First-principles data

With DD-RSH-CAM, we obtain for Ge on Hf's site in HfZrO4 (space group P-1) (an ordered alloy) a transition level above valence band (0/-2) of 4.55 eV and a transition level below conduction band (0/-2) of 1.96 eV.
Calculations on the point defect Ta_i in O6 Pb2 Ti1 Zr1 (space group R3m) with DD-RSH-CAM (remark: a lower state may be missing; the guest may have taken a host atom's site; spin-orbit coupling matters here, and is left out; less sure for a partly filled d or f shell; this method missed its lab check) yield a transition level above valence band (+4/+3) of 3.53 eV and a transition level below conduction band (+4/+3) of 0.85 eV.
Calculations on the point defect As_Si in β-Si3N4 (space group P63/m) (spin-polarized, total moment 0 μB at charge state +1 and 1 μB at charge state 0) with HSE06 (remark: one charge is never the lowest (negative U)) yield a transition level above valence band (+1/0) of 3.66 eV and a transition level below conduction band (+1/0) of 2.10 eV.
With r2SCAN+rVV10 with HSE06 band edges + a hydrogenic model with r2SCAN's band mass, we obtain for the point defect Ga_Ge in α-GeTe (space group R3m) (remark: spin-orbit coupling matters here, and is left out; this method missed its lab check) a transition level above valence band (0/-1) of 0.00 eV and a transition level below conduction band (0/-1) of 0.72 eV.
With HISS, we obtain for interstitial Ru in alpha-Al2O3 (space group R-3c) (net spin 2 μB at charge 0 and 1 μB at charge -1) (remark: the spin is unsure; one charge is never the lowest (negative U); this method missed its lab check) a transition level above valence band (0/-1) of 7.61 eV and a transition level below conduction band (0/-1) of 1.84 eV.
Calculations on the point defect Ta_B in cubic BAs (space group F-43m) with DD-RSH-CAM (remark: spin-orbit coupling matters here, and is left out; less sure for a partly filled d or f shell) yield a transition level above valence band (+1/0) of 0.73 eV, a transition level below conduction band (+1/0) of 1.06 eV, a transition level above valence band (0/-1) of 1.24 eV and a transition level below conduction band (0/-1) of 0.56 eV.
With HISS, we obtain for the point defect Vac_O in Hf1 O4 Si1 (space group I41/amd) (spin-polarized, total moment 1 μB at charge state +1 and 0 μB at charge state 0) (remark: one charge is never the lowest (negative U); this method missed its lab check) a transition level above valence band (+1/0) of 3.80 eV and a transition level below conduction band (+1/0) of 4.41 eV.
Calculations on the point defect Cl_Si in Si with DD-RSH-CAM (remark: a charge may not be stable) yield a transition level above valence band (+2/+1) of 0.14 eV and a transition level below conduction band (+2/+1) of 0.95 eV.